Computed values

hybrid DFT (HSE06) gives substitutional Hf on the W site in Ta$_{2}$WN$_{3}$ in P3 (1 in 6) a ΔE$_{sub}$ of -4.86 eV.
hybrid DFT (HSE06) gives substitutional Ge on the Sb site (3-fold site) in BaSb$_{3}$ in C2/m (1 in 24) a ΔE$_{sub}$ of 0.37 eV.
rVV10 gives substitutional Si on the Te site in Sb$_{2}$Se$_{2}$Te in R3m (1 in 7) a ΔE$_{sub}$ of 1.82 eV.
hybrid DFT (HSE06) gives Co substituting for Li in LiNbO2 in P63/mmc (1 in 8) (remark: doubtful: it includes the strain energy of another functional's geometry) a ΔE$_{sub}$ of 3.30 eV.
DFT-PBEsol gives substitutional As on the N site (site 2 of 2) in Nb$_{6}$CN$_{2}$ in P312 (1 in 6) a ΔE$_{sub}$ of 4.88 eV.
HSE06+D3(BJ) gives substitutional Sn on the vanadium site in NiV$_{2}$Se$_{6}$ in C2/m (1 in 6) a ΔE$_{sub}$ of 3.04 eV.
DFT (LDA) predicts that substitutional P on the O site (next to 3 Nb) in R-Nb$_{2}$O$_{5}$ (1 in 30) (remark: doubtful: it includes the strain energy of another functional's geometry) has a ΔE$_{sub}$ of 6.83 eV.
r2SCAN+SOC predicts that Sr substituting for Ca in BaCaAu2 in P4/mmm (1 in 8) has a ΔE$_{sub}$ of 0.15 eV.
BEEF-vdW predicts that substitutional Al on the Be site in Li$_{2}$BeSiTe$_{4}$ in I-4 (1 in 4) has a ΔE$_{sub}$ of 0.59 eV.
DFT-PBEsol predicts that W substituting for Mo (next to 4 S and 2 Se) in Mo3VS4Se4 in Imm2 (1 in 6) (remark: doubtful: it includes the strain energy of another functional's geometry) has a ΔE$_{sub}$ of 0.14 eV.
DFT (LDA) predicts that Li substituting for Zn in CdSnZnO3 in P21/m (1 in 4) (remark: doubtful: it includes the strain energy of another functional's geometry) has a ΔE$_{sub}$ of -0.45 eV.
MACE-MPA-0 (machine-learned potential) gives substitutional S on the P site (site 2 of 4) in In$_{6}$GaP$_{7}$ in P1 (1 in 14) a ΔE$_{sub}$ of -0.34 eV.